DFT results

We ran r²SCAN on BaSrCd2Bi2H2 (P21/m) (2 + 2 superlattice) and found that its avg. distance from Ba to its 4 NNs is 2.719 Å and its avg. distance from Sr to its 4 NNs is 2.561 Å.